{"formula": "HfTa3C4", "sg": "Cmmm, orthorhombic", "case": "(100) facet", "xc": "DFT (r2SCAN)", "γ_surf [J/m2]": 1.7}
{"formula": "CsZnP", "sg": "P6_3/mmc, hexagonal", "xc": "DFT (r2SCAN)", "modulus of rigidity [GPa]": 26, "elastic modulus (E) [GPa]": 65}